{"compound": "FeZn3", "space_group": "Pm-3m", "method": "G0W0@PBEsol", "τ_e at 2 eV (G₀W₀, PBEsol starting point) [fs]": 4.2, "electron IMFP at 2 eV from PBEsol-based G0W0 [nm]": 3.8, "electron IMFP at 5 eV from PBEsol-based G0W0 [nm]": 2.3, "G0W0/PBEsol hot-hole lifetime at 2 eV [fs]": 3.3, "inelastic mean free path λ_h for holes at 2 eV from one-shot GW with a PBEsol starting point [nm]": 1.1, "IMFP of majority-spin electrons relative to minority-spin electrons at 2 eV (single-shot GW, PBEsol orbitals)": 3.7}
{"compound": "NaCaPt4", "space_group": "F-43m", "system": "start: PBEsol", "method": "G0W0@PBEsol", "τ_e at 2 eV (G₀W₀, PBEsol starting point) [fs]": 6.5, "electron IMFP at 2 eV from PBEsol-based G0W0 [nm]": 3.2, "G0W0/PBEsol hot-hole lifetime at 2 eV [fs]": 4.6, "inelastic mean free path λ_h for holes at 2 eV from one-shot GW with a PBEsol starting point [nm]": 1.7, "electron IMFP at 5 eV from PBEsol-based G0W0 [nm]": 0.7}